According to r2SCAN on HSE06 geometries, the C_{i}-C_{i} associate in 4H-carborundum (space group P6_3mc) (4H polytype, charge +1, spin 1/2, about Cs symmetry, nucleus: Si with 5 C at 1.78 to 2.06 Å and 2 Si at 2.64 Å, 1.78 Å from the atom with the most spin) (remark: the isotropic part lacks core polarization) has an isotropic ²⁹Si hyperfine coupling a of -69.0 MHz and an axial ²⁹Si hyperfine coupling b (A∥ = a + 2b) of -13.6 MHz.